Calculated properties

Nb5Mn4Cu intermetallic (P4/mmm) / MACE-MPA-0 (machine-learned potential) / volume 14.7 Å3/atom
GeMn2F6 (P-31m) / r2SCAN meta-GGA / total magnetic moment per atom 1.11 Bohr magnetons per atom
Ni3Cu5 (P4mm) / PET-OMat-S (machine-learned potential) / bulk modulus B_0 165 GPa
B2 CoFe (Pm-3m) / MACE-MPA-0 (machine-learned potential) (remark: without LO-TO splitting) / highest-frequency Γ mode without LO–TO splitting 223 cm⁻¹
XeC2O4F2 (C2/m), at 6 GPa / r2SCAN+D3(BJ) / volume 13.0 Å3/atom
Na2BaSrB2O6 (Cm), +2% biaxial strain in the (100) plane / GGA-PBEsol / energy relative to the unstrained structure 3.820 meV atom⁻¹ / half-trace of the in-plane stress tensor (compression negative) 2.566 GPa
Pd8CoCuIn6 intermetallic (I4/mmm) / SOGGA / total magnetic moment per atom 0.11 Bohr magnetons per atom
scandium sulfide (Sc2S) (P6_3mc), under 2 GPa / r2SCAN meta-GGA / density of electronic states g(E) within roughly 0.2 eV on either side of the Fermi level 0.873 states/eV per atom
full-Heusler MnCo2Al / r2SCAN meta-GGA / total magnetic moment per atom 1.05 Bohr magnetons per atom [observed: saturation moment per atom = 1 μB]
InAu2Sb (Pm) / r2SCAN meta-GGA / calculated energy gap 0.00 eV
cadmium magnesium sulfide (Cd2Mg5S7) (R3m) / MACE-MPA-0 (machine-learned potential) / enthalpy of formation -1.19 eV atom⁻¹
molybdenum indium carbide (Mo2InC) (P6_3/mmc) / AM05 (remark: doubtful: it includes the strain energy of another functional's geometry) / enthalpy of formation -0.07 eV atom⁻¹